Simulation summary

KU2O6 (space group P4bm, #100) | r2SCAN+U | max. atomic moment: 0.91 Bohr magnetons | μ_0M_s: 0.00 T | energy of the lowest non-ferromagnetic order relative to the ferromagnetic state: -12 meV per magnetic atom
MnFeSiN3 (space group Cc, #9) | r2SCAN | max. atomic moment: 3.45 Bohr magnetons | μ_0M_s: 0.00 T | energy of the lowest non-ferromagnetic order relative to the ferromagnetic state: -541.5 meV per magnetic atom
Ba2MnNbO6 (space group I4/mmm) | r2SCAN+U+rVV10 | max. atomic moment: 3.32 Bohr magnetons | μ_0M_s: 0.00 T | energy of the lowest non-ferromagnetic order relative to the ferromagnetic state: -9.8 meV per magnetic atom
AgAs2O6 (space group C2/m) | HSE06 | max. atomic moment: 0.57 Bohr magnetons | μ_0M_s: 0.00 T | energy of the lowest non-ferromagnetic order relative to the ferromagnetic state: -28 meV per magnetic atom
PdPtF6 (space group P-31c, #163) | PBE | max. atomic moment: 1.22 Bohr magnetons | μ_0M_s: 0.00 T | energy of the lowest non-ferromagnetic order relative to the ferromagnetic state: -47 meV per magnetic atom [lab value: PdPtF6 (LiSbF6 type, R-3): saturation moment per atom 0.212 μB (4.2 K, magnetization vs 1/H)]
V2OS2 (space group I4/mmm, #139) | r2SCAN | max. atomic moment: 1.25 Bohr magnetons | μ_0M_s: 0.00 T | absolute DOS spin polarization at EF: 0.0 % | energy of the lowest non-ferromagnetic order relative to the ferromagnetic state: -27 meV per magnetic atom
SrCuIO6 (space group R3) | r2SCAN+rVV10 (remark: the magnetic order is undecided) | max. atomic moment: 1.00 Bohr magnetons | μ_0M_s: 0.18 T | energy of the lowest non-ferromagnetic order relative to the ferromagnetic state: 0.1 meV per magnetic atom
BaNiOsO6 (space group P312, #149) | r2SCAN+U | max. atomic moment: 1.64 Bohr magnetons | μ_0M_s: 0.00 T | energy of the lowest non-ferromagnetic order relative to the ferromagnetic state: 0.0 meV per magnetic atom
NiAlCrO4 (space group P21) | r2SCAN+U | max. atomic moment: 2.44 Bohr magnetons | μ_0M_s: 0.17 T | energy of the lowest non-ferromagnetic order relative to the ferromagnetic state: -37 meV per magnetic atom
K2La2MnTe5 (space group Cm, #8) | r2SCAN | max. atomic moment: 4.49 Bohr magnetons | μ_0M_s: 0.00 T | energy of the lowest non-ferromagnetic order relative to the ferromagnetic state: -45 meV per magnetic atom
Cu3Ti3I14 (space group P1, #1) | r2SCAN+rVV10 (remark: the magnetic order is undecided) | max. atomic moment: 0.91 Bohr magnetons | μ_0M_s: 0.02 T | energy of the lowest non-ferromagnetic order relative to the ferromagnetic state: 0.0 meV per magnetic atom
Li2Lu2FeO5 (space group Cm, #8) | r2SCAN+U | max. atomic moment: 3.39 Bohr magnetons | μ_0M_s: 0.00 T | energy of the lowest non-ferromagnetic order relative to the ferromagnetic state: -20 meV per magnetic atom